DFT results

We ran DFT-HSE06 on Bi on Ti's site in anatase TiO2 (I41/amd) (net spin 0 μB at charge +1 and 1 μB at charge 0) (remark: one charge is never the lowest (negative U)) and found that its mass-weighted displacement ΔQ between charge states +1 and 0 is 1.47 amu^½ Å and its maximum ionic displacement between the +1 and 0 charge states is 0.12 Å.

We ran DFT-HSE06 on B on Al's site next to interstitial H in wurtzite AlN (P63mc) (net spin 1 μB at charge 0 and 0 μB at charge -1, in a metastable form at charge -1) (remark: one charge is never the lowest (negative U)) and found that its mass-weighted displacement ΔQ between charge states 0 and -1 is 1.52 amu^½ Å and its maximum ionic displacement between the 0 and -1 charge states is 0.16 Å.

We ran DFT-r2SCAN on a vacancy of In next to interstitial H in InGaZnO4 (P2/m) (with its cations ordered, on the In site with 6 O neighbours at a mean 2.19 Å, net spin 1 μB at charge -1 and 0 μB at charge -2) and found that its mass-weighted displacement ΔQ between charge states -1 and -2 is 1.54 amu^½ Å and its maximum ionic displacement between the -1 and -2 charge states is 0.09 Å.

We ran DD-r²SCAN on a H interstitial defect adjacent to a Sn atom occupying a Zn lattice site in ZnO (net spin 0 μB at charge +3 and 1 μB at charge +2, in a metastable form at charge +3) (remark: one charge is never the lowest (negative U); the pair isn't bound at some charges) and found that its mass-weighted displacement ΔQ between charge states +3 and +2 is 6.63 amu^½ Å and its maximum ionic displacement between the +3 and +2 charge states is 1.41 Å.

We ran HISS on a Cr interstitial defect adjacent to substitutional B in Si (net spin 4 μB at charge +1 and 5 μB at charge 0) and found that its mass-weighted displacement ΔQ between charge states +1 and 0 is 0.69 amu^½ Å and its maximum ionic displacement between the +1 and 0 charge states is 0.04 Å.

We ran DFT-HSE06 on the O vacancy adjacent to an Y atom occupying an Al lattice site in α-Al₂O₃ (net spin 1 μB at charge -1 and 0 μB at charge -2) (remark: the spin is unsure) and found that its mass-weighted displacement ΔQ between charge states -1 and -2 is 1.61 amu^½ Å and its maximum ionic displacement between the -1 and -2 charge states is 0.19 Å.

When an oxygen divacancy in monoclinic HfO₂ (P2₁/c) (on the O site with 4 Hf neighbours at a mean 2.20 Å and the O site with 4 Hf neighbours at a mean 2.20 Å, net spin 1 μB at charge -1 and 0 μB at charge -2) is calculated with DD-r²SCAN (remark: the spin is unsure; a lower electronic state was found), the mass-weighted displacement ΔQ between charge states -1 and -2 is 1.98 amu^½ Å and the maximum ionic displacement between the -1 and -2 charge states is 0.08 Å.

We ran DFT-HSE06 on an As vacancy in the interfacial region of pseudomorphic Al₀.₂₅Ga₀.₇₅As on GaAs(001) (5.0 Å into the Al0.25Ga0.75As from interface 1, at a site bonded to 1 Al + 3 Ga) (remark: one site in one model; includes a wider rearrangement of the stack; this method missed its lab check; includes rebonding) and found that its mass-weighted displacement ΔQ between charge states +1 and -1 is 37.4 amu^½ Å.

We ran DFT-HSE06 on near-interface C_Si in SiO₂/4H-SiC (polar faces) (5.2 Å into the amorphous SiO2 from interface 2, the C face, (000-1), of 4H-SiC against SiO2, at a site bonded to 4 O) (remark: one site in one model; one charge is only metastable; not converged with the cell's size; this method missed its lab check; includes rebonding) and found that its mass-weighted displacement ΔQ between charge states 0 and -2 is 16.2 amu^½ Å.

When Zr on Mg's site in MgO (Fm-3m) (net spin 0 μB at charge +2 and 1 μB at charge +1) is calculated with DFT-HSE06, the mass-weighted displacement ΔQ between charge states +2 and +1 is 1.11 amu^½ Å and the maximum ionic displacement between the +2 and +1 charge states is 0.11 Å.

When O_i point defect near the interface of a-HfO₂ on a-In₃GaZn₂O₈ (1.0 Å into the amorphous HfO2 from interface 1, bonded to 2 Hf + 1 O + 1 Zn at charge +2, bonded to 1 Hf + 1 In + 1 Zn at charge -2) is calculated with DFT-HSE06 (remark: one site in one model; a metastable level; this method missed its lab check; includes rebonding), the mass-weighted displacement ΔQ between charge states 0 and -1 is 11.0 amu^½ Å.

When a vacancy of Si next to interstitial H in 4H-SiC (P63mc) (on the hexagonal site of Si, net spin 2 μB at charge -1 and 1 μB at charge -2, in a metastable form at charge -2) is calculated with HISS (remark: the spin is unsure), the mass-weighted displacement ΔQ between charge states -1 and -2 is 1.37 amu^½ Å and the maximum ionic displacement between the -1 and -2 charge states is 0.13 Å.

When substitutional silicon (Si_Hf) near the interface in an amorphous HfO₂-on-InGaZn₄O₇ stack, both layers amorphous (2.5 Å into the amorphous HfO2 from interface 1, at a site bonded to 7 O) is calculated with DFT-HSE06 (remark: one site in one model; includes a wider rearrangement of the stack; involves a charge at which the stack's own anions bond to each other; not converged with the cell's size; this method missed its lab check; includes rebonding), the mass-weighted displacement ΔQ between charge states +2 and 0 is 20.3 amu^½ Å.

When an O interstitial adjacent to a H interstitial defect in cubic In₂O₃ (net spin 0 μB at charge +1 and 1 μB at charge 0, in a metastable form at charge +1) is calculated with DD-r²SCAN (remark: one charge is never the lowest (negative U)), the mass-weighted displacement ΔQ between charge states +1 and 0 is 6.85 amu^½ Å and the maximum ionic displacement between the +1 and 0 charge states is 1.18 Å.

We ran DFT-HSE06 on a Fe atom occupying a Ga lattice site in GaAs (net spin 5 μB at charge 0 and 4 μB at charge -1) and found that its mass-weighted displacement ΔQ between charge states 0 and -1 is 1.14 amu^½ Å and its maximum ionic displacement between the 0 and -1 charge states is 0.03 Å.

We ran DFT-r2SCAN on a N atom occupying an O lattice site in monoclinic ZrO₂ (on the O site with 3 Zr neighbours at a mean 2.09 Å, net spin 1 μB at charge 0 and 0 μB at charge -1, in a metastable form at charge -1) (remark: one charge is never the lowest (negative U)) and found that its mass-weighted displacement ΔQ between charge states 0 and -1 is 2.08 amu^½ Å and its maximum ionic displacement between the 0 and -1 charge states is 0.13 Å.

When a Ca atom occupying a Ga lattice site adjacent to a Be atom occupying a Ga lattice site in GaN (net spin 0 μB at charge 0 and 1 μB at charge -1) is calculated with DFT-r2SCAN, the mass-weighted displacement ΔQ between charge states 0 and -1 is 4.82 amu^½ Å and the maximum ionic displacement between the 0 and -1 charge states is 0.73 Å.

When an N vacancy near the interface of Si2N2O on Si(001) (2.4 Å into the amorphous Si2N2O from interface 1, at a site bonded to 3 Si) is calculated with DFT-HSE06 (remark: one site in one model; one charge is only metastable; the defect moves or rebonds away from this site; this method missed its lab check; includes rebonding), the mass-weighted displacement ΔQ between charge states +1 and 0 is 13.2 amu^½ Å.

We ran HISS on a vacancy of O next to interstitial H in HfZrO4 (Pc) (on the O site with 1 Hf + 2 Zr neighbours at a mean 2.11 Å, net spin 0 μB at charge -1 and 1 μB at charge -2, in a metastable form at charge -1) and found that its mass-weighted displacement ΔQ between charge states -1 and -2 is 3.21 amu^½ Å and its maximum ionic displacement between the -1 and -2 charge states is 0.25 Å.

When the Ge vacancy in hexagonal GeO₂ (net spin 1 μB at charge -1 and 0 μB at charge -2, in a metastable form at charge -1) is calculated with DFT-HSE06 (remark: one charge is never the lowest (negative U)), the mass-weighted displacement ΔQ between charge states -1 and -2 is 7.42 amu^½ Å and the maximum ionic displacement between the -1 and -2 charge states is 1.04 Å.

We ran DFT-HSE06 on H_i near the SiO₂/Si(001) interface in model 2 (7.0 Å into the Si from interface 2, bonded to 2 Si at charge +1, bonded to 1 Si at charge -1) (remark: one site in one model; its depth differs with its charge; this method missed its lab check; includes rebonding) and found that its mass-weighted displacement ΔQ between charge states +1 and -1 is 4.8 amu^½ Å.

When a H interstitial defect in bromellite (BeO) (net spin 0 μB at charge +1 and 1 μB at charge 0, in a metastable form at charge 0) is calculated with DFT-r2SCAN (remark: one charge is never the lowest (negative U)), the mass-weighted displacement ΔQ between charge states +1 and 0 is 2.01 amu^½ Å and the maximum ionic displacement between the +1 and 0 charge states is 0.39 Å.

We ran DFT-HSE06 on V_N near the HfO₂/GaN(0001) interface (0.9 Å into the GaN from interface 2, the N face, (000-1), of GaN against HfO2, at a site bonded to 3 Ga + 1 Hf) (remark: one site in one model; one charge is only metastable; this method missed its lab check; includes rebonding) and found that its mass-weighted displacement ΔQ between charge states -1 and -3 is 13.9 amu^½ Å.

We ran DFT-HSE06 on C on N's site next to a vacancy of N in β-Si3N4 (P63/m) (on the N site with 3 Si neighbours at a mean 1.74 Å and the N site with 3 Si neighbours at a mean 1.74 Å, net spin 0 μB at charge -2 and 1 μB at charge -3) (remark: the pair isn't bound at some charges) and found that its mass-weighted displacement ΔQ between charge states -2 and -3 is 1.43 amu^½ Å and its maximum ionic displacement between the -2 and -3 charge states is 0.16 Å.

When a N atom occupying an O lattice site in zircon-type HfSiO₄ (net spin 1 μB at charge +2 and 0 μB at charge +1, in a metastable form at charge +1) is calculated with DFT-HSE06 (remark: one charge is never the lowest (negative U); the same atoms are lower as another defect), the mass-weighted displacement ΔQ between charge states +2 and +1 is 2.26 amu^½ Å and the maximum ionic displacement between the +2 and +1 charge states is 0.12 Å.

When a K atom occupying a Ga lattice site in beta-Ga₂O₃ (on the Ga site with 6 O neighbours at a mean 2.00 Å, net spin 1 μB at charge +1 and 0 μB at charge 0) is calculated with DD-r²SCAN (remark: the same atoms are lower as another defect), the mass-weighted displacement ΔQ between charge states +1 and 0 is 2.58 amu^½ Å and the maximum ionic displacement between the +1 and 0 charge states is 0.19 Å.

When a C atom occupying a N lattice site in h-BN (net spin 0 μB at charge +1 and 1 μB at charge 0) is calculated with DFT-r2SCAN (remark: one charge would lose its carrier to a band), the mass-weighted displacement ΔQ between charge states +1 and 0 is 0.44 amu^½ Å and the maximum ionic displacement between the +1 and 0 charge states is 0.03 Å.

When a Si atom occupying an Y lattice site in cubic Y₂O₃ (on the Y site with 6 O neighbours at a mean 2.28 Å, net spin 0 μB at charge +1 and 1 μB at charge 0) is calculated with DFT-r2SCAN (remark: one charge is never the lowest (negative U)), the mass-weighted displacement ΔQ between charge states +1 and 0 is 2.53 amu^½ Å and the maximum ionic displacement between the +1 and 0 charge states is 0.14 Å.

When a Mg-vacancy complex in cubic diamond (C) (net spin 1 μB at charge +1 and 0 μB at charge 0) is calculated with DFT-HSE06 (remark: the spin is unsure; may be a broken-symmetry spin state), the mass-weighted displacement ΔQ between charge states +1 and 0 is 0.37 amu^½ Å and the maximum ionic displacement between the +1 and 0 charge states is 0.04 Å.

We ran DD-r²SCAN on a vacancy of Al in rhombohedral LaAlO3 (R-3c) (net spin 1 μB at charge -2 and 0 μB at charge -3) (remark: one charge is never the lowest (negative U)) and found that its mass-weighted displacement ΔQ between charge states -2 and -3 is 3.50 amu^½ Å and its maximum ionic displacement between the -2 and -3 charge states is 0.21 Å.